crystal & space group & case & functional & remark & principal ¹⁷⁷Hf hyperfine value (smallest in size) [MHz] & principal ¹⁷⁷Hf hyperfine value (middle in size) [MHz] & principal ¹⁷⁷Hf hyperfine value (largest in size) [MHz] \\
\hline
o-HfO$_2$ & No. 29 & complex formed by magnesium incorporated on the hafnium sublattice and scandium incorporated on the hafnium sublattice, charge 0, spin 1/2, about C1 symmetry, nucleus: Hf with 7 O at 2.07 to 2.23 Å, 2.12 Å from the atom with the most spin & DFT-HSE06 & a lower, rearranged state exists; the electron may be partly the host's own; the isotropic part lacks core polarization & -19.1 & -19.4 & -21.4 \\